Computed values

binary-encounter-Bethe (BEB) theory on G0W0 levels//ωB97X-D3(BJ) gives gaseous GaH2(OH2) (name: aquadihydridogallium) (remark: not checked against measurements) a peak position of the electron-impact ionization cross section of 72 eV. binary-encounter-Bethe (BEB) theory on G0W0 levels//ωB97X-D3(BJ) gives gaseous Ge(hmds)2 (name: bis(bis(trimethylsilyl)amido)germanium) (remark: not checked against measurements) a peak position of the electron-impact ionization cross section of 68 eV. binary-encounter-Bethe (BEB) theory on G0W0 levels//ωB97X-D3(BJ) predicts that gaseous ZnMe(nPr) (name: methyl(propyl)zinc) (remark: not checked against measurements) has a peak position of the electron-impact ionization cross section of 76 eV. binary-encounter-Bethe (BEB) theory on G0W0 levels//ωB97X-D3(BJ) predicts that gaseous triaz (name: the neutral radical of the 1,3-diisopropyltriazenido ligand) (remark: not checked against measurements) has a peak position of the electron-impact ionization cross section of 76 eV. binary-encounter-Bethe (BEB) theory on G0W0 levels//ωB97X-D3(BJ) gives gaseous GaCl(NEt2) (name: chloro(diethylamido)gallium) (remark: not checked against measurements) a peak position of the electron-impact ionization cross section of 72 eV. binary-encounter-Bethe (BEB) theory on G0W0 levels//ωB97X-D3(BJ) gives gaseous AsCl2 (name: arsenic dichloride) (remark: not checked against measurements) a peak position of the electron-impact ionization cross section of 64 eV. binary-encounter-Bethe (BEB) theory on G0W0 levels//ωB97X-D3(BJ) predicts that gaseous GeMe3(NHtBu) (name: (tert-butylamino)trimethylgermane) (remark: not checked against measurements) has a peak position of the electron-impact ionization cross section of 70 eV. binary-encounter-Bethe (BEB) theory on G0W0 levels//ωB97X-D3(BJ) gives gaseous SnCl2I (name: dichloroiodotin) (remark: not checked against measurements) a peak position of the electron-impact ionization cross section of 59 eV. binary-encounter-Bethe (BEB) theory on G0W0 levels//ωB97X-D3(BJ) predicts that gaseous Si2H5 (name: disilanyl radical) (remark: not checked against measurements) has a peak position of the electron-impact ionization cross section of 56 eV. binary-encounter-Bethe (BEB) theory on G0W0 levels//ωB97X-D3(BJ) predicts that gaseous Ga(allyl)Me2 (name: (allyl)dimethylgallium) (remark: not checked against measurements) has a peak position of the electron-impact ionization cross section of 72 eV. binary-encounter-Bethe (BEB) theory on G0W0 levels//ωB97X-D3(BJ) predicts that gaseous InMe2(iBu) (name: isobutyldimethylindium) (remark: not checked against measurements) has a peak position of the electron-impact ionization cross section of 72 eV. binary-encounter-Bethe (BEB) theory on G0W0 levels//ωB97X-D3(BJ) predicts that gaseous SiCl2(OEt) (name: dichloro(ethoxo)silicon) (remark: not checked against measurements) has a peak position of the electron-impact ionization cross section of 73 eV.